Computed values

At the transition-state theory on rev-vdW-DF2//r2SCAN+rVV10 (no better than guessing on published processes) level, the initial uptake of tetrakis(dimethylamido)hafnium after the inhibitor CF3COOH (100 Pa; a full layer wherever it stays) on bare W(110) against amorphous Si3N4 having 4.3 NH2 and 4.3 NH sites per nm² (precursor at 10 Pa) (remark: this method missed its lab check on sticking probabilities; first steps on ideal surfaces, not a film's selectivity; one patch of a glass that a learned potential made; the slab has a lower form; this approach missed its lab check on selectivity; uptake on Si3N4 is rough; uptake on W(110) is rough) shows a base-10 logarithm of the uptake rate on W(110) relative to Si3N4 at 150 °C of 23.1, a base-10 logarithm of the uptake rate on W(110) relative to Si3N4 at 250 °C of 20.6 and a base-10 logarithm of the uptake rate on W(110) relative to Si3N4 at 350 °C of 18.9.